First-principles data

amorphous Ga-Zn oxide (Ga:Zn = 2:1), Ga atom (bonded to 3 O and 1 H; to 4 O without the defect; 1.73 Å from the defect) at an O vacancy holding two H (charge 0; as two H on metals; the missing O was bonded to 3 Ga; nearest metals Ga at 1.8 Å, Ga at 2.1 Å, Ga at 2.2 Å, Zn at 3.4 Å and Ga at 3.5 Å) / DFT-r2SCAN (remark: such values missed their lab check; a learned potential made the glass) / quadrupole coupling C_Q of ⁷¹Ga: 27.9 MHz / field-gradient asymmetry η: 0.78
amorphous ternary oxide containing indium and gallium in a mole ratio of 1 to 5, Ga atom (bonded to 5 O at 1.88 to 1.99 Å), quenched sample no. 8, free of defects / HSE06 on r²SCAN geometries (remark: such values missed their lab check; a learned potential made the glass) / quadrupole coupling C_Q of ⁷¹Ga: 30.2 MHz
amorphous ternary oxide containing indium and gallium in a mole ratio of 1 to 1, Ga atom (bonded to 5 O at 1.85 to 2.28 Å), quenched sample no. 6, free of defects / DFT-r2SCAN (remark: such values missed their lab check; a learned potential made the glass) / quadrupole coupling C_Q of ⁷¹Ga: 12.2 MHz / field-gradient asymmetry η: 0.85
amorphous ternary oxide containing gallium and zinc in a mole ratio of 1 to 1, Ga atom (bonded to 4 O; 3.34 Å from the defect) at an O vacancy (charge +2; the missing O was bonded to 2 Ga and 1 Zn; nearest metals Ga at 2.7 Å, Ga at 3.2 Å, Ga at 3.3 Å, Zn at 3.4 Å and Ga at 3.5 Å) / DFT-r2SCAN (remark: such values missed their lab check; a learned potential made the glass; includes a lasting rearrangement of the glass) / quadrupole coupling C_Q of ⁷¹Ga: 25.5 MHz / field-gradient asymmetry η: 0.58
amorphous ternary oxide containing indium and gallium in a mole ratio of 1 to 2, Ga atom (bonded to 5 O; to 4 O without the defect; 2.37 Å from the defect) at an O vacancy (charge +2; the missing O was bonded to 1 In and 2 Ga; nearest metals In at 2.1 Å, Ga at 2.2 Å, Ga at 2.4 Å, Ga at 3.0 Å and Ga at 3.7 Å) / LAK on r²SCAN geometries (remark: such values missed their lab check; a learned potential made the glass; includes a lasting rearrangement of the glass; the sign means little, as η is near 1) / quadrupole coupling C_Q of ⁷¹Ga: -26.0 MHz
amorphous In-Ga-Zn oxide (In:Ga:Zn = 1:4:1), Ga atom (bonded to 4 O; 3.87 Å from the defect) at an O vacancy holding two H (charge +2; as one H on metal and a hydroxyl; the missing O was bonded to 2 Ga and 1 Zn; nearest metals Ga at 1.9 Å, Ga at 2.2 Å, Zn at 2.6 Å, Ga at 3.0 Å and Ga at 3.6 Å) / DFT-r2SCAN (remark: such values missed their lab check; a learned potential made the glass) / quadrupole coupling C_Q of ⁷¹Ga: -18.8 MHz / field-gradient asymmetry η: 0.84
amorphous In-Ga-Zn oxide (In:Ga:Zn = 1:2:1), Ga atom (neighbours O at 1.87, 1.88 and 1.89 Å; H at 1.55 Å; nearest metal Zn at 2.80 Å; 1.55 Å from the defect) at an O vacancy holding one H (charge +1; as H on metal; the missing O was bonded to 1 In and 2 Ga; nearest metals Ga at 1.6 Å, Ga at 2.8 Å, In at 2.8 Å, In at 2.9 Å and Zn at 3.2 Å) / HSE06 on r²SCAN geometries (remark: such values missed their lab check; a learned potential made the glass) / quadrupole coupling C_Q of ⁷¹Ga: -28.9 MHz / field-gradient asymmetry η: 0.52
Ga2O3 in the amorphous phase, Ga atom (with a share of the trapped electrons; neighbours O at 1.89, 2.03, 2.04 and 2.10 Å; nearest metal Ga at 2.42 Å; 3.63 Å from the defect) at an O vacancy holding one H (charge -1; as H on metal; the missing O was bonded to 3 Ga; nearest metals Ga at 1.9 Å, Ga at 2.0 Å, Ga at 2.2 Å, Ga at 3.0 Å and Ga at 3.2 Å) / DFT-r2SCAN (remark: such values missed their lab check; a learned potential made the glass; metals trap two of the electrons) / quadrupole coupling C_Q of ⁷¹Ga: -35.4 MHz / field-gradient asymmetry η: 0.68
a-InGaZnO (In:Ga:Zn = 2:3:1), Ga atom (bonded to 4 O; 2.57 Å from the defect) at an O vacancy (charge +2; the missing O was bonded to 3 In and 1 Ga; nearest metals In at 2.4 Å, In at 2.4 Å, In at 2.5 Å, Ga at 2.6 Å and Ga at 2.6 Å) / HSE06 on r²SCAN geometries (remark: such values missed their lab check; a learned potential made the glass; includes a lasting rearrangement of the glass) / quadrupole coupling C_Q of ⁷¹Ga: -19.1 MHz
amorphous ternary oxide containing gallium and zinc in a mole ratio of 5 to 1, Ga atom (bonded to 5 O; 2.80 Å from the defect) at an O vacancy holding two H (charge +2; as one H on metal and a hydroxyl; the missing O was bonded to 2 Ga and 1 Zn; nearest metals Ga at 1.8 Å, Ga at 2.1 Å, Zn at 2.5 Å, Ga at 2.9 Å and Ga at 3.1 Å) / LAK on r²SCAN geometries (remark: such values missed their lab check; a learned potential made the glass) / quadrupole coupling C_Q of ⁷¹Ga: 22.6 MHz
a-InGaZnO (In:Ga:Zn = 3:2:1), Ga atom (bonded to 4 O at 1.83 to 1.90 Å), quenched sample no. 4, free of defects / DFT-r2SCAN (remark: such values missed their lab check; a learned potential made the glass) / quadrupole coupling C_Q of ⁷¹Ga: 16.2 MHz / field-gradient asymmetry η: 0.48
a-InGaZnO (In:Ga:Zn = 1:3:6), Ga atom (bonded to 6 O; to 5 O without the defect; 2.68 Å from the defect) at interstitial H (charge -1; as a hydroxyl; nearest metals Zn at 2.5 Å, Ga at 2.5 Å, Zn at 2.5 Å, Ga at 2.7 Å and Zn at 3.0 Å) / HSE06 on r²SCAN geometries (remark: such values missed their lab check; a learned potential made the glass; metals trap two of the electrons, and in HSE06 such forms are almost never as stable as charge +1; includes a lasting rearrangement of the glass) / quadrupole coupling C_Q of ⁷¹Ga: -16.5 MHz
amorphous ternary oxide containing gallium and zinc in a mole ratio of 1 to 2, Ga atom (bonded to 4 O; 3.62 Å from the defect) at interstitial H (charge -1; as H on metal; nearest metals Zn at 1.7 Å, Ga at 1.7 Å, Zn at 2.7 Å, Zn at 3.0 Å and Zn at 3.1 Å) / HSE06 on r²SCAN geometries (remark: such values missed their lab check; a learned potential made the glass; usually not the lowest form at this charge) / quadrupole coupling C_Q of ⁷¹Ga: 15.0 MHz
amorphous ternary oxide containing indium and gallium in a mole ratio of 2 to 1, Ga atom (bonded to 4 O; 3.05 Å from the defect) at an O vacancy with one H 4.4 Å away (charge +1; as H on metal; the missing O was bonded to 1 In and 2 Ga; the metals nearest to the vacant site are Ga at 2.1 Å, Ga at 2.5 Å, In at 2.7 Å, In at 3.1 Å and Ga at 3.2 Å) / LAK on r²SCAN geometries (remark: such values missed their lab check; a learned potential made the glass) / quadrupole coupling C_Q of ⁷¹Ga: -7.6 MHz
amorphous In-Ga oxide (In:Ga = 3:1), Ga atom (bonded to 5 O at 1.85 to 2.17 Å), defect-free, quenched sample 8 / HSE06 on r²SCAN geometries (remark: such values missed their lab check; a learned potential made the glass; the sign means little, as η is near 1) / quadrupole coupling C_Q of ⁷¹Ga: 14.5 MHz